Formula, System, Method, ¹⁷O principal hyperfine coupling constant (smallest in magnitude) [MHz], ¹⁷O A-tensor eigenvalue of intermediate magnitude [MHz], Principal component of A(¹⁷O) with the largest absolute value [MHz], Core-polarisation term of the isotropic ¹⁷O HFCC [MHz]
m-HfO2, "complex formed by a carbon-for-oxygen substitution and a calcium-for-hafnium substitution, charge 0, spin 1, on the O site with 3 Hf at a mean 2.08 Å, about C1 symmetry, nucleus: O with 1 C at 1.33 Å, 2 Hf at 2.11 to 2.80 Å and 1 Ca at 2.25 Å, 1.33 Å from the atom with the most spin", HSE06, 10.6, -17.6, -31.3, 18.4